Simulation summary

formula, space group, system, functional, remark, result
alpha-quartz SiO2, P3221, "Sn on Si's site next to a vacancy of Si, in its lowest form at each charge", DD-r2SCAN, depends on the cell's size; not checked against measurements, "lowest principal value of the force dipole tensor at defect charge q = 0 (positive when it dilates the crystal) -14.2 eV; median of the three elastic dipole tensor eigenvalues for the defect with charge 0 (positive when the crystal tends to expand) 2.8 eV; highest principal component of the elastic dipole tensor, P_max (charge state 0, positive for expansion of the host) 5.5 eV"
HfO2, Pca21, "Sr on Hf's site next to a vacancy of O, in its lowest form at each charge", DD-r2SCAN, not checked against measurements, "lowest principal value of the force dipole tensor at defect charge q = 0 (positive when it dilates the crystal) 9.6 eV; median of the three elastic dipole tensor eigenvalues for the defect with charge 0 (positive when the crystal tends to expand) 12.1 eV; highest principal component of the elastic dipole tensor, P_max (charge state 0, positive for expansion of the host) 16.5 eV"
m-ZrO2, -, "Si–Ca defect pair (Si_Zr–Ca_Zr), in its lowest form at each charge", HSE06, not checked against measurements, "lowest diagonal component of the elastic dipole tensor in its principal axes, for charge state -2 and a Fermi level at the valence band edge (positive if it swells the crystal) -6.4 eV; second-largest principal value of the elastic dipole tensor P_ij at q = -2 with the Fermi level at the valence band edge (positive sign for expansion) 9.3 eV; largest principal value of the elastic dipole tensor in charge state -2 with the Fermi level at the VBM (positive for lattice expansion) 19.1 eV"